Computed values

We ran DFT-PBEsol on Li$_{3}$TaO$_{4}$ (lithium tantalum oxide) in Pm and found that its energy relative to the Pmn21 order is 165.2 meV/atom.